We ran transition-state theory on rev-vdW-DF2 on r2SCAN+rVV10 geometries on one Ar atom in Si-rich a-SiN:H with 13 at.% H (Si52N56H16 model) (remark: not checked against measurements; the glass is a bond-switching model; uncertain by an order of magnitude or more; a real film may be far more permeable) and found that its common logarithm of the infinite-dilution permeability in mol m⁻¹ s⁻¹ Pa⁻¹ at T = 25 °C (median of 5 supercells) is -104.5, its common logarithm of the infinite-dilution permeability in mol m⁻¹ s⁻¹ Pa⁻¹ at T = 200 °C (median of 5 supercells) is -71.1 and its common logarithm of the infinite-dilution permeability in mol m⁻¹ s⁻¹ Pa⁻¹ at T = 400 °C (median of 5 supercells) is -54.2.